Simulation summary

r2SCAN+D3(BJ) run on CO2 in Pa-3 finished: relative energy E_rel (reference: P42/mnm structure) = -8.81 meV per atom